amorphous InGaZnO_x (In/Ga/Zn molar ratio 1/1/2), Zn atom (neighbours O at 1.83, 1.93 and 2.02 Å; nearest metal In at 3.19 Å; 2.32 Å from the defect) at an O vacancy (charge +2; the missing O was bonded to 2 In and 2 Zn; nearest metals Zn at 2.3 Å, In at 2.3 Å, In at 2.3 Å, Zn at 2.8 Å and Zn at 3.2 Å) by r2SCAN (remark: such values missed their lab check; a learned potential made the glass) => C_Q(⁶⁷Zn) 50.5 MHz, EFG asymmetry parameter η 0.71
a-GaZnO (Ga:Zn = 1:2), Zn atom (bonded to 4 O at 1.93 to 2.04 Å), quenched sample no. 5, free of defects by r2SCAN (remark: such values missed their lab check; a learned potential made the glass; the sign means little, as η is near 1) => C_Q(⁶⁷Zn) 14.3 MHz, EFG asymmetry parameter η 0.90
a-InZnO (In:Zn = 1:5), Zn atom (bonded to 4 O; 2.17 Å from the defect) at an O vacancy holding one H (charge +1; as H on metal; the missing O was bonded to 4 Zn; nearest metals Zn at 1.9 Å, Zn at 2.0 Å, Zn at 2.2 Å, Zn at 2.3 Å and Zn at 2.7 Å) by HSE06 on r2SCAN geometries (remark: such values missed their lab check; a learned potential made the glass; the sign means little, as η is near 1) => C_Q(⁶⁷Zn) -15.2 MHz
amorphous InGaZnO_x (In/Ga/Zn molar ratio 3/1/2), Zn atom (bonded to 5 O; 2.78 Å from the defect) at interstitial H (charge +1; as a hydroxyl; nearest metals In at 2.5 Å, Ga at 2.5 Å, In at 2.6 Å, In at 2.7 Å and Zn at 2.8 Å) by LAK on r2SCAN geometries (remark: such values missed their lab check; a learned potential made the glass) => C_Q(⁶⁷Zn) 26.1 MHz
amorphous In-Ga-Zn oxide (In:Ga:Zn = 5:1:3), Zn atom (bonded to 5 O; 3.70 Å from the defect) at interstitial H (charge +1; as a hydroxyl; nearest metals In at 2.5 Å, Ga at 2.5 Å, Zn at 2.9 Å, In at 2.9 Å and In at 3.1 Å) by LAK on r2SCAN geometries (remark: such values missed their lab check; a learned potential made the glass; includes a lasting rearrangement of the glass) => C_Q(⁶⁷Zn) 10.9 MHz
amorphous InGaZnO_x (In/Ga/Zn molar ratio 1/3/6), Zn atom (bonded to 4 O at 1.92 to 2.00 Å) (the higher in coupling of 2 such), quenched sample no. 6, free of defects by HSE06 on r2SCAN geometries (remark: such values missed their lab check; a learned potential made the glass) => C_Q(⁶⁷Zn) -14.1 MHz
amorphous InGaZnO_x (In/Ga/Zn molar ratio 2/1/3), Zn atom (bonded to 4 O at 1.87 to 2.04 Å) (the lower in coupling of 2 such), quenched sample no. 7, free of defects by r2SCAN (remark: such values missed their lab check; a learned potential made the glass) => C_Q(⁶⁷Zn) -26.9 MHz, EFG asymmetry parameter η 0.67
amorphous InGaZnO_x (In/Ga/Zn molar ratio 1/1/4), Zn atom (bonded to 4 O at 1.91 to 2.14 Å), quenched sample no. 6, free of defects by HSE06 on r2SCAN geometries (remark: such values missed their lab check; a learned potential made the glass) => C_Q(⁶⁷Zn) -22.7 MHz